First-principles data

Crystal	System	Functional	Remark	Result
unsupported 5-cation-layer ZrO2 (100) slab cleaved from the antipolar Pbca phase	indexed on a 10.1 × 5.3 × 5.1 Å cell, bare	HSE06 on r2SCAN+rVV10 geometries	not checked against measurements; it may have no barrier to the lower form; only metastable; the k-mesh can miss a band edge	electron affinity from the bulk band edge for the surface with the higher vacuum level 3.04 eV; electron affinity from the bulk CBM at the surface with the lower vacuum level 2.94 eV
substrate-free HfO2 film 3 cation layers thick, cut parallel to the (101) plane of the tetragonal P42/nmc crystal	indexed on a 3.6 × 3.6 × 5.2 Å cell, bare	one-shot HSE06 on r2SCAN+rVV10 orbitals and geometries	not checked against measurements; the k-mesh can miss a band edge	χ (bulk CBM, two-surface average) 2.06 eV
free-standing (110) film of 16 cation layers cut from zinc blende (F-43m) GaN	indexed on a 4.5 × 4.5 × 4.5 Å cell, bare	one-shot HSE06 on r2SCAN+rVV10 orbitals and geometries	not checked against measurements; the k-mesh can miss a band edge	χ (bulk CBM, two-surface average) 3.72 eV
slab model of the orthorhombic Pca21 Hf0.5Zr0.5O2 (011) surface (free-standing, 8 cation layers)	polar axis c, Hf and Zr in alternate planes, with 1 H2O taken up on each face per 37 Å² cell	one-shot HSE06 on r2SCAN+rVV10 orbitals and geometries	not checked against measurements; it may have no barrier to the lower form; sensitive to the arrangement of H; only metastable; the k-mesh can miss a band edge	electron affinity of the P+ face measured from the bulk EC 0.90 eV; depth of the bulk conduction band minimum below the vacuum level of the negative polar face 2.91 eV
freestanding (100) film of orthorhombic TiO2 (brookite, space group Pbca) with a thickness of 6 cation layers	indexed on a 9.2 × 5.4 × 5.1 Å cell, with 3 H2O taken up on each face per 28 Å² cell	one-shot HSE06 on r2SCAN+rVV10 orbitals and geometries	not checked against measurements; some molecules are loosely bound and turn easily; sensitive to the arrangement of H; one-shot gaps come out too wide in this compound; the k-mesh can miss a band edge	electron affinity referenced to the mean vacuum level of the two surfaces 3.38 eV; theoretical bandgap (counting any surface states) 4.2 eV
β-Ga2O3(100) slab in vacuum (6 cation layers, bulk space group C2/m)	indexed on a 12.2 × 3.0 × 5.8 Å cell, 2×1 cell, with 2 H2O taken up on each face per 35 Å² cell	r2SCAN+rVV10	not checked against measurements; sensitive to the arrangement of H; the k-mesh can miss a band edge	electron affinity from the bulk band edge for the surface with the higher vacuum level 3.48 eV; electron affinity from the bulk CBM at the surface with the lower vacuum level 3.08 eV
unsupported (110) nanosheet of 10 cation layers taken from cubic rock-salt MgO (Fm-3m)	2×2 cell, with 5 HF taken up on each face per 50 Å² cell	one-shot HSE06 on r2SCAN+rVV10 orbitals and geometries	not checked against measurements; some molecules are loosely bound and turn easily; sensitive to the arrangement of H; the k-mesh can miss a band edge	χ (bulk CBM, two-surface average) 2.08 eV